Simulation summary

PBEsol run on Si3Ge5 (Pmm2), -0.75% biaxial strain in the (100) plane finished: mean atomic volume = 21.6 Å3/atom
PBE run on BaSc2TiO6 (R32) finished: mean atomic volume = 13.5 Å3/atom
optB88-vdW run on Ga2NP (P-4m2), -3.6% uniaxial strain along [100] finished: mean atomic volume = 15.6 Å3/atom
PBE run on scandium indium aluminum nitride (Sc2In2AlN5) (Cm) finished: mean atomic volume = 11.7 Å3/atom